## Pb2SeO4F2 in C2/c, no. 15, (001) face, 8.3 Å film
r2SCAN+rVV10 results
valence band maximum below the vacuum level: 6.46 eV

## BiSb3SeTe5, isolated sheet
r²SCAN results
remark: doubtful
valence band maximum below the vacuum level: 5.10 eV

## Cd2HgS2Se in Cmc21, no. 36, (100) face, 12.6 Å film
GGA-PBEsol results
valence band maximum below the vacuum level: 5.75 eV

## Cs2AuCuSe2 in C2/m, no. 12, (010) face, 8.1 Å film
GGA-PBEsol results
valence band maximum below the vacuum level: 2.84 eV

## Si in C2/m, no. 12, (010) face, 7.7 Å film, hydrogen-capped
r2SCAN+rVV10 results
valence band maximum below the vacuum level: 5.56 eV

## GaAlBAs3 in Cm, no. 8, (010) face, 7.5 Å film
r2SCAN+rVV10 results
valence band maximum below the vacuum level: 5.31 eV

## In5NP3As in Cm, (010) surface, 4.0 Å film
HSE results
valence band maximum below the vacuum level: 5.94 eV

## Sn2GeSi2 in C2/m, no. 12, (110) face, 8.2 Å film, hydrogen-capped
GGA-PBEsol results
valence band maximum below the vacuum level: 4.77 eV

## Ag2CdGeSe3Te in Cm, no. 8, (010) face, 8.4 Å film
GAM results
valence band maximum below the vacuum level: 5.49 eV

## SnO2 in Fd-3m, (001) surface, 11.2 Å film
GGA-PBEsol results
valence band maximum below the vacuum level: 6.39 eV
expt.: SnO2 (P42/mnm): ionisation energy = 8.6 eV

## InSnI3 in C2/m, no. 12, (110) face, 17.2 Å film
r²SCAN results
valence band maximum below the vacuum level: 5.59 eV

## LiAs in P21/c, (100) surface, 10.2 Å film
GGA-PBEsol results
valence band maximum below the vacuum level: 3.68 eV

## ZnAlNO in Pca21, no. 29, (100) face, 13.7 Å film
r2SCAN+D3(BJ)-ATM results
valence band maximum below the vacuum level: 5.66 eV

## Cu2CrS4, isolated sheet
r2SCAN+rVV10 results
valence band maximum below the vacuum level: 5.57 eV

## InSbSnS in R3m, (11-20) surface, 9.5 Å film
HSE results
valence band maximum below the vacuum level: 4.95 eV

## Zn2SnO4 in Cmmm, no. 65, (110) face, 4.8 Å film
HSE results
valence band maximum below the vacuum level: 7.09 eV
expt.: Zn2SnO4 (Fd-3m): ionisation energy = 7.94 eV